Calculated properties

InGa3Sb4 in P-43m; r2SCAN+rVV10; ρ_calc 5.62 g/cm^3; energy relative to competing phases 14 meV per atom; cohesion energy 3.06 eV per atom